Calculated properties

At the SevenNet-0 (machine-learned potential) level, a neutral Ba vacancy in Ba2SnTiO6 (Amm2) (30-atom cell, from the pure elements) shows an energy of formation of 8.29 eV. According to DFT (PBEsol), a neutral aluminum antisite on the platinum site in B20 AlPt (32-atom cell, Al-rich) has an energy of formation of -0.13 eV. At the DFT (PBE) level, a neutral aluminum antisite on the indium site in GaIn2AlAs2Sb2 (No. 25) (32-atom cell, from the pure elements) (remark: doubtful: it includes the strain energy of another functional's geometry) shows an energy of formation of -0.45 eV. According to PET-OMat-S (machine-learned potential), the neutral gallium vacancy (site 3 of 3) in AlGa3In2N6 (No. 8) (24-atom cell, from the pure elements) has an energy of formation of 6.95 eV. According to DFT (r2SCAN), a neutral Al vacancy (site 2 of 3) in InGa2Al3N6 (Pm) (24-atom cell, from the pure elements) has an energy of formation of 8.83 eV. According to DFT (r2SCAN), the neutral platinum vacancy in Cu2Pt (No. 139) (27-atom cell, Pt-rich) has an energy of formation of 1.59 eV. At the DFT (PBE) level, a neutral aluminum self-interstitial in ordered Ga0.75Al0.25P (No. 38) (32-atom cell, from the pure elements) shows an energy of formation of 3.11 eV. At the PET-OMAD-S (machine-learned potential) level, a neutral antimony antisite on the phosphorus site in GaInAlPSb2 (No. 4) (24-atom cell, from the pure elements) shows an energy of formation of 0.50 eV. At the revPBE level, the neutral molybdenum vacancy in AgMo2KC2 (No. 187) (24-atom cell, from the pure elements) (remark: doubtful: it includes the strain energy of another functional's geometry) shows an energy of formation of 2.16 eV. At the DFT (PBEsol) level, the neutral aluminum vacancy (site 2 of 4) in Al4GaInN6 (No. 156) (36-atom cell, from the pure elements) shows an energy of formation of 9.40 eV. At the PET-OMAD-S (machine-learned potential) level, the neutral sulfur vacancy (next to 4 Cd) in ordered Mg0.25Cd0.75S (No. 38) (32-atom cell, from the pure elements) shows an energy of formation of 2.60 eV. According to LAK, a neutral O vacancy in NaSbO2 (C2/c) (32-atom cell, from the pure elements) (remark: doubtful: it includes the strain energy of another functional's geometry) has an energy of formation of 4.15 eV. At the DFT (PBEsol) level, a neutral tungsten antisite on the tantalum site in WTaN2 (No. 156) (under -1.2% of biaxial strain in the (0001) plane, 36-atom cell, from the pure elements) shows an energy of formation of 1.91 eV. According to DFT (r2SCAN), a neutral Nb vacancy in NbVC (P3m1) (27-atom cell, from the pure elements) has an energy of formation of 4.36 eV. At the DFT (r2SCAN) level, a neutral Ni vacancy (next to 2 In, 6 Ni and 3 Sb) in Ni4InSb (P-6m2) (36-atom cell, from the pure elements) (remark: doubtful: it includes the strain energy of another functional's geometry) shows an energy of formation of -0.17 eV. According to PBE+D3(BJ), the neutral zirconium vacancy in ZrBr3 (zirconium tribromide) (No. 193) (24-atom cell, Zr-rich) has an energy of formation of 1.28 eV.